Crystal; Symmetry; System; Functional; Remark; Phonon thermal conductivity at 200 K [W/m-K]; Phonon thermal conductivity at 400 K [W/m-K]; Phonon thermal conductivity at 600 K [W/m-K]
zinc-blende silicon carbide; -; zinc dopant on a silicon site, neutral charge state, spin moment 2 μB, defect density 1×10²⁰ cm⁻³; r²SCAN + T-matrix and Boltzmann transport; "this method missed its lab check; leaves out scattering by the defect's spin or reorientation; may not be converged in the phonon mesh; rough, as its spin state depends on the k-points"; 264; 156; 114
zinc-blende gallium arsenide; -; tungsten dopant on a gallium site, 1 × 10^20 defects per cm^3, each with charge +1 and 2 unpaired electrons, no phonon scattering by free carriers; r²SCAN + T-matrix and Boltzmann transport; "this method missed its lab check on dopants that give free carriers; the defect's scattering is probably a little low; leaves out scattering by the defect's spin or reorientation"; 35.9; 20.5; 14.3
monoclinic gallium(III) oxide; -; niobium dopant on a gallium site, octahedral Ga site, +2 charge state, free-carrier scattering neglected, defect concentration 1×10²⁰ cm⁻³, directionally averaged; r²SCAN + T-matrix and Boltzmann transport; "this method missed its lab check on dopants that give free carriers; the defect's scattering is probably a little low"; 23.1; 11.5; 7.76
indium gallium zinc oxide; R3m, No. 160; tantalum dopant on a gallium site, ordered host, defect charge +2, defect density 1E20/cm³, carrier scattering of phonons omitted, direction-averaged; PBEsol (partly with r²SCAN force constants) + T-matrix and Boltzmann transport; "the same calculation in r2SCAN missed its lab check on dopants that give free carriers; the defect's scattering is probably a little low; the real, disordered material conducts heat much less well"; 29.6; 13.8; 9.02
diamond (carbon); -; interstitial aluminum atom, q = -1, defect density 1×10²⁰ cm⁻³, without phonon-carrier scattering; PBEsol (partly with r²SCAN force constants) + T-matrix and Boltzmann transport; "the same calculation in r2SCAN missed its lab check on dopants that give free carriers; from a small supercell, whose images affect the defect strongly"; 1050; 385; 311
zinc-blende AlAs; F-43m; F on As's site, charge +2, F relaxed off the site, no free-carrier scattering, 1e20 defects/cm³; r²SCAN + T-matrix and Boltzmann transport; "this method missed its lab check on dopants that give free carriers; the defect's scattering is probably a little low"; 34.5; 21.7; 16.6
wurtzite aluminum nitride; P6₃mc, No. 186; interstitial silicon atom, defects of charge +2 at 1×10²⁰ cm⁻³, no scattering by free electrons or holes, mean over crystal directions; r²SCAN + T-matrix and Boltzmann transport; "this method missed its lab check on dopants that give free carriers; the defect's scattering is probably a little low; rough, as a distortion around the defect is nearly unstable"; 155; 96.1; 71.6
zinc-blende GeSi; -; manganese dopant on a silicon site, ordered supercell, q = 0, 3 unpaired spins, defect density 1e20 cm⁻³; PBEsol (partly with r²SCAN force constants) + T-matrix and Boltzmann transport; "the same calculation in r2SCAN missed its lab check; leaves out scattering by the defect's spin or reorientation; rough, as its electronic state depends on the k-points; the real, disordered material conducts heat much less well"; 33.3; 21.6; 16.7